DFT results

crystal; system; method; remark; bond dissociation enthalpy, ΔH_298 [kJ mol⁻¹]; entropy change of the reaction at 298 K and 1 bar [J/(mol K)]
gas-phase reaction Zr(NMe2)4(OH2) → Zr(NMe2)4 + H2O; -; PBE0-D3(BJ); not checked against measurements; 28.0; 141
gas-phase reaction AlMe2Cl(py) → AlMe2Cl + pyridine; py: pyridine; PBE0-D3(BJ); this method missed its lab check; 126.9; 170